Calculated properties

Within SCAN, β-CuPd is found to have a K0 of 181 GPa.